Computed values

DFT (LDA) run on D03 Fe3Si, neutral iron vacancy (next to 8 Fe), 32-site supercell finished: electronic density of states near the Fermi level (within about 0.4 eV) = 1.079 states/eV per atom, spin polarization near the Fermi level = 20.68 %, maximum atom-resolved spin moment = 2.343 Bohr magnetons
DFT-PBE run on Pt2Ni in P-3m1, (0001) surface, 6.5 Å film (remark: doubtful: it includes the strain energy of another functional's geometry) finished: surface formation energy = 1.0 J m⁻²